DFT results

Crystal & Space group & System & Functional & Result \\
\hline
TiRuO4 (titanium ruthenium oxide) & P-421m, #113 & (100) surface, film thickness 7.0 Å & r2SCAN & mean nearest-neighbour distance 1.865 Å; film thickness (nucleus to nucleus) 6.759 Å; minimum atomic pair distance r_min 1.793 Å \\
BaNbSbO6 & P312, #149 & - & MACE-MPA-0 (machine-learned potential) & volume 16.5 Å3/atom \\